Calculated properties

mBJ gives Sc₂BiO₄I (P4/mmm, No. 123) a hole effective mass (harmonic mean over directions) of 1.528 m_0. DFT-PBE gives ordered Sn₀.₅Si₀.₅O₂ (P2₁, No. 4) (-0.75% axial strain in the [001] direction) (remark: doubtful) a hole effective mass (harmonic mean over directions) of 4.565 m_0. DFT-PBEsol gives K₂SnGeCl₆ (Pm, No. 6) (remark: doubtful) a hole effective mass (harmonic mean over directions) of 0.747 m_0. DFT-PBEsol predicts that TiO2-II (Pbcn) (-1% uniaxial strain along [010]) has a hole effective mass (harmonic mean over directions) of 2.056 m_0, a strain-induced change in total energy of 0.725 meV per atom and a tension-positive uniaxial stress of -2.166 GPa. As measured, unstrained TiO2 (anatase, I41/amd) has a hole mass of 0.8 m_e.